DFT results

GGA-PBEsol run on Ag3Ca4Co2CuO4S4 (C222) finished: spin polarisation near the Fermi level = -74.31 %
GGA-PBEsol run on Fr2CuF6 (Fm-3m), Cl substituting for F, 1 in 24 finished: spin polarisation near the Fermi level = 71.38 %, net spin moment of the cell = 4 μB, largest spin moment on one atom = 0.541 μB
TM run on D019 Co3Mo, nickel substitutional on molybdenum, 1 in 6 finished: spin polarisation near the Fermi level = -18.04 %, net spin moment of the cell = 12.38 μB, largest spin moment on one atom = 0.986 μB
GGA-PBEsol run on palladium monotelluride, (11-20) surface slab, about 10 Å thick, with Fe for the outermost Pd (remark: doubtful) finished: spin polarisation near the Fermi level = -25.31 %
r²SCAN run on Co2NiPd (100) (I-4m2), 3.6 Å film (remark: doubtful) finished: spin polarisation near the Fermi level = -64.50 %
r²SCAN run on HfTaMnAu9 (I4/mmm) finished: spin polarisation near the Fermi level = -11.10 %, largest spin moment on one atom = 4.595 μB, energy of mixing from Hf2MnAu9 and Ta2MnAu9 in the P4/mmm structure = -6.216 meV/atom
r²SCAN run on Co7Ge6Zr4 (Im-3m), manganese substitutional on zirconium, 12.5% Mn finished: spin polarisation near the Fermi level = 19.01 %, largest spin moment on one atom = 3.982 μB
BEEF-vdW run on CoCuMgO3 (Pmn2_1) (remark: doubtful) finished: spin polarisation near the Fermi level = -45.72 %
r²SCAN run on AlO6ScV2 (R3), silicon substitutional on aluminum, 1 in 4 finished: spin polarisation near the Fermi level = 100 %, net spin moment of the cell = 17 μB, largest spin moment on one atom = 1.762 μB
WC run on AgCo3 (11-20) (P-6m2), 5.2 Å film (remark: doubtful) finished: spin polarisation near the Fermi level = -72.72 %
GGA-PBEsol run on Ca6VO8 (I4/mmm), neutral Ca interstitial, 30-atom cell finished: spin polarisation near the Fermi level = 99.47 %, net spin moment of the cell = 4 μB, largest spin moment on one atom = 1.611 μB
GGA-PBEsol run on FeZn (110) (P4/mmm), 10.7 Å film (remark: doubtful) finished: spin polarisation near the Fermi level = -17.55 %